Calculated properties

formula  space group  case  theory  remark  result
Hf1 Nb1 S4  P2/m, monoclinic  two-dimensional structure, 2-layer stack  PBE  -  density of electronic states g(E) within roughly 0.2 eV on either side of the Fermi level 0.407 states/eV per atom
SrAuSi3  I4mm  neutral Si vacancy (5-fold site), 25-atom cell, from the pure elements  RPBE  doubtful: it includes the strain energy of another functional's geometry  ΔEf 1.34 eV